When In2GaSb3 (space group C2/m) is calculated with HISS (remark: doubtful: it relaxed to a cell whose proportions differ from the given one's by over 8%), the electronic density of states near the Fermi level (within about 0.4 eV) is 0.276 states/eV per atom.
We ran GGA-PBEsol on tetragonal YRhAu$_2$ (space group I$\bar{4}$m2) and found that its electronic density of states near the Fermi level (within about 0.4 eV) is 0.449 states/eV per atom.